{"formula": "amorphous SiO2 with 4.1 OH per nm²", "case": "C atom (in C2H8NOSi; bonded to 3 H and N; one of 2 alike) of the adsorbed product of the step O-SiH(NMe2)2* + H2O → O-SiH(NMe2)(OH)* + HNMe2 (earlier: SiH(NMe2)3 binds at O-H and loses NMe2 as HNMe2), coverage 0.69 per nm²", "xc": "r2SCAN+rVV10", "remark": "one small patch, and a learned potential made the glass; the surface is metastable, as it has a lower form; the product may have lower forms", "minimum bond distance r_min(C–H) [Å]": 1.09, "length of the longest carbon–hydrogen bond [Å]": 1.10, "bond distance R(C–N) [Å]": 1.45, "height along the surface normal, measured from the adsorbate-free slab's topmost heavy atom [Å]": 1.8}
{"formula": "Ru(0001)-(2×2) with 0.25 ML of O in hcp sites", "case": "C atom (in C2H6N; bonded to 3 H and N; C-N 1.46 Å) of the adsorbed product of the step Hf(NMe2)4 → Hf(NMe2)3* + NMe2*, surface coverage 0.99 nm⁻²", "xc": "r2SCAN+rVV10", "remark": "the product may have lower forms", "minimum bond distance r_min(C–H) [Å]": 1.10, "length of the longest carbon–hydrogen bond [Å]": 1.12, "height along the surface normal, measured from the adsorbate-free slab's topmost heavy atom [Å]": 1.4}
{"formula": "bare monoclinic HfO2(-111)", "case": "C atom (bonded to 3 H and Ga; C-Ga 1.99 Å) of intact adsorbed GaMe3, coverage 0.76 per nm²", "xc": "r2SCAN+rVV10", "minimum bond distance r_min(C–H) [Å]": 1.09, "length of the longest carbon–hydrogen bond [Å]": 1.10, "height along the surface normal, measured from the adsorbate-free slab's topmost heavy atom [Å]": 1.8}